Formula  System  Functional  Remark  Result
gaseous SnClI2  name: chlorodiiodotin  G0W0@ωB97X-D3(BJ)//ωB97X-D3(BJ)  not checked against measurements  binding energy of occupied level 7 (counted from the highest, with levels of like energy grouped) 11.4 eV; binding energy of occupied level 8 (counted from the highest, with levels of like energy grouped) 12.0 eV; binding energy of occupied level 9 (counted from the highest, with levels of like energy grouped) 12.2 eV; binding energy of occupied level 10 (counted from the highest, with levels of like energy grouped) 12.4 eV; binding energy of occupied level 11 (counted from the highest, with levels of like energy grouped) 12.5 eV; binding energy of occupied level 12 (counted from the highest, with levels of like energy grouped) 12.9 eV
gaseous SiH2BrI  name: bromoiodosilane  G0W0@ωB97X-D3(BJ)//ωB97X-D3(BJ)  not checked against measurements  binding energy of occupied level 7 (counted from the highest, with levels of like energy grouped) 21.6 eV; binding energy of occupied level 8 (counted from the highest, with levels of like energy grouped) 24.7 eV
gaseous TaPhF4  name: tetrafluoro(phenyl)tantalum  G0W0@ωB97X-D3(BJ)//ωB97X-D3(BJ)  not checked against measurements  binding energy of occupied level 7 (counted from the highest, with levels of like energy grouped) 14.8 eV; binding energy of occupied level 8 (counted from the highest, with levels of like energy grouped) 15.0 eV; binding energy of occupied level 9 (counted from the highest, with levels of like energy grouped) 15.1 eV; binding energy of occupied level 10 (counted from the highest, with levels of like energy grouped) 15.1 eV; binding energy of occupied level 11 (counted from the highest, with levels of like energy grouped) 15.5 eV; binding energy of occupied level 12 (counted from the highest, with levels of like energy grouped) 15.6 eV
gaseous BMe2(SiMe3)  name: dimethyl(trimethylsilyl)borane  G0W0@ωB97X-D3(BJ)//ωB97X-D3(BJ)  -  binding energy of occupied level 7 (counted from the highest, with levels of like energy grouped) 14.7 eV; binding energy of occupied level 8 (counted from the highest, with levels of like energy grouped) 14.8 eV; binding energy of occupied level 9 (counted from the highest, with levels of like energy grouped) 16.2 eV
gaseous Ni(CO)2(SMe2)  name: dicarbonyl(dimethyl sulfide)nickel  G0W0@ωB97X-D3(BJ)//ωB97X-D3(BJ)  not checked against measurements  binding energy of occupied level 7 (counted from the highest, with levels of like energy grouped) 12.5 eV; binding energy of occupied level 8 (counted from the highest, with levels of like energy grouped) 13.5 eV; binding energy of occupied level 9 (counted from the highest, with levels of like energy grouped) 14.2 eV; binding energy of occupied level 10 (counted from the highest, with levels of like energy grouped) 14.9 eV; binding energy of occupied level 11 (counted from the highest, with levels of like energy grouped) 15.1 eV; binding energy of occupied level 12 (counted from the highest, with levels of like energy grouped) 15.2 eV
gaseous Ru(Me-amd)2(CO)  name: carbonylbis(N,N'-dimethylacetamidinato)ruthenium  G0W0@ωB97X-D3(BJ)//ωB97X-D3(BJ)  not checked against measurements  binding energy of occupied level 7 (counted from the highest, with levels of like energy grouped) 10.2 eV; binding energy of occupied level 8 (counted from the highest, with levels of like energy grouped) 10.7 eV; binding energy of occupied level 9 (counted from the highest, with levels of like energy grouped) 11.5 eV; binding energy of occupied level 10 (counted from the highest, with levels of like energy grouped) 11.7 eV; binding energy of occupied level 11 (counted from the highest, with levels of like energy grouped) 11.8 eV; binding energy of occupied level 12 (counted from the highest, with levels of like energy grouped) 13.4 eV
gaseous NiCl  name: nickel monochloride  G0W0@ωB97X-D3(BJ)//ωB97X-D3(BJ)  not checked against measurements; an electronic state is unsure  binding energy of occupied level 7 (counted from the highest, with levels of like energy grouped) 11.1 eV; binding energy of occupied level 8 (counted from the highest, with levels of like energy grouped) 11.4 eV; binding energy of occupied level 9 (counted from the highest, with levels of like energy grouped) 11.7 eV; binding energy of occupied level 10 (counted from the highest, with levels of like energy grouped) 12.5 eV; binding energy of occupied level 11 (counted from the highest, with levels of like energy grouped) 23.1 eV
gaseous CF3CN  name: trifluoroacetonitrile  G0W0@ωB97X-D3(BJ)//ωB97X-D3(BJ)  not checked against measurements  binding energy of occupied level 7 (counted from the highest, with levels of like energy grouped) 21.7 eV; binding energy of occupied level 8 (counted from the highest, with levels of like energy grouped) 22.6 eV; binding energy of occupied level 9 (counted from the highest, with levels of like energy grouped) 25.9 eV; binding energy of occupied level 10 (counted from the highest, with levels of like energy grouped) 29.8 eV; binding energy of occupied level 11 (counted from the highest, with levels of like energy grouped) 39.7 eV
gaseous GeI3  name: triiodogermyl radical  G0W0@ωB97X-D3(BJ)//ωB97X-D3(BJ)  not checked against measurements  binding energy of occupied level 7 (counted from the highest, with levels of like energy grouped) 11.4 eV; binding energy of occupied level 8 (counted from the highest, with levels of like energy grouped) 11.9 eV; binding energy of occupied level 9 (counted from the highest, with levels of like energy grouped) 12.3 eV; binding energy of occupied level 10 (counted from the highest, with levels of like energy grouped) 16.1 eV; binding energy of occupied level 11 (counted from the highest, with levels of like energy grouped) 16.6 eV; binding energy of occupied level 12 (counted from the highest, with levels of like energy grouped) 21.3 eV
gaseous AlH(SiH3)  name: hydrido(silyl)aluminium  G0W0@ωB97X-D3(BJ)//ωB97X-D3(BJ)  not checked against measurements  binding energy of occupied level 7 (counted from the highest, with levels of like energy grouped) 17.8 eV
gaseous Co(vtms)(CO)2(NO)  name: dicarbonyl(nitrosyl)(vinyltrimethylsilane)cobalt  G0W0@ωB97X-D3(BJ)//ωB97X-D3(BJ)  not checked against measurements; spin-contaminated  binding energy of occupied level 7 (counted from the highest, with levels of like energy grouped) 9.7 eV; binding energy of occupied level 8 (counted from the highest, with levels of like energy grouped) 10.4 eV; binding energy of occupied level 9 (counted from the highest, with levels of like energy grouped) 10.6 eV; binding energy of occupied level 10 (counted from the highest, with levels of like energy grouped) 10.6 eV; binding energy of occupied level 11 (counted from the highest, with levels of like energy grouped) 10.6 eV; binding energy of occupied level 12 (counted from the highest, with levels of like energy grouped) 11.0 eV
gaseous MnCp(CO)(NH3)  name: ammine(carbonyl)(cyclopentadienyl)manganese  G0W0@ωB97X-D3(BJ)//ωB97X-D3(BJ)  not checked against measurements; a ground state's spin is unsure  binding energy of occupied level 7 (counted from the highest, with levels of like energy grouped) 8.7 eV; binding energy of occupied level 8 (counted from the highest, with levels of like energy grouped) 9.2 eV; binding energy of occupied level 9 (counted from the highest, with levels of like energy grouped) 12.5 eV; binding energy of occupied level 10 (counted from the highest, with levels of like energy grouped) 12.7 eV; binding energy of occupied level 11 (counted from the highest, with levels of like energy grouped) 12.9 eV; binding energy of occupied level 12 (counted from the highest, with levels of like energy grouped) 13.5 eV
gaseous CuH(dmap)  name: (1-dimethylamino-2-propoxo)hydridocopper  G0W0@ωB97X-D3(BJ)//ωB97X-D3(BJ)  not checked against measurements  binding energy of occupied level 7 (counted from the highest, with levels of like energy grouped) 11.3 eV; binding energy of occupied level 8 (counted from the highest, with levels of like energy grouped) 11.4 eV; binding energy of occupied level 9 (counted from the highest, with levels of like energy grouped) 11.8 eV; binding energy of occupied level 10 (counted from the highest, with levels of like energy grouped) 11.9 eV; binding energy of occupied level 11 (counted from the highest, with levels of like energy grouped) 12.0 eV; binding energy of occupied level 12 (counted from the highest, with levels of like energy grouped) 12.1 eV
gaseous NOI  name: iodooxonitrogen  G0W0@ωB97X-D3(BJ)//ωB97X-D3(BJ)  not checked against measurements  binding energy of occupied level 7 (counted from the highest, with levels of like energy grouped) 21.1 eV; binding energy of occupied level 8 (counted from the highest, with levels of like energy grouped) 23.3 eV; binding energy of occupied level 9 (counted from the highest, with levels of like energy grouped) 38.8 eV
gaseous SiHFClI  name: chlorofluoroiodosilane  G0W0@ωB97X-D3(BJ)//ωB97X-D3(BJ)  -  binding energy of occupied level 7 (counted from the highest, with levels of like energy grouped) 16.7 eV; binding energy of occupied level 8 (counted from the highest, with levels of like energy grouped) 16.8 eV; binding energy of occupied level 9 (counted from the highest, with levels of like energy grouped) 19.2 eV
gaseous GeMe3(OiPr)  name: isopropoxytrimethylgermane  G0W0@ωB97X-D3(BJ)//ωB97X-D3(BJ)  -  binding energy of occupied level 7 (counted from the highest, with levels of like energy grouped) 14.0 eV; binding energy of occupied level 8 (counted from the highest, with levels of like energy grouped) 14.4 eV; binding energy of occupied level 9 (counted from the highest, with levels of like energy grouped) 14.8 eV; binding energy of occupied level 10 (counted from the highest, with levels of like energy grouped) 15.4 eV; binding energy of occupied level 11 (counted from the highest, with levels of like energy grouped) 17.2 eV; binding energy of occupied level 12 (counted from the highest, with levels of like energy grouped) 19.1 eV